Calculated properties

* 2H-WTe2 in P63/mmc, at 1 GPa: DD-RSH-CAM median optical excitation energy 3.966 eV
* Mg<sub>4</sub>SSe<sub>2</sub>Te in #42: mBJ median optical excitation energy 6.955 eV